DFT results

At the PBE+D3(BJ) level, BiSb (R3m) (+4.5% biaxial strain in the (11-20) plane) shows a volume of 35.1 Å³ per atom.